DFT results

mitrofanovite Pt3Te4 in No. 166, B_Te (site 2 of 2), substitution level 1/16 by r2SCAN -> near-Fermi-level density of states (DOS, window half-width ≈ 0.4 eV) 0.336 states/eV per atom
SrCu4Ga4 in No. 87 by r2SCAN -> length of lattice vector a 8.385 Å, length of lattice vector c 4.503 Å, D_calc 6.510 g/cm^3, average nearest-neighbor distance 2.470 Å, shortest interatomic distance d_min 2.378 Å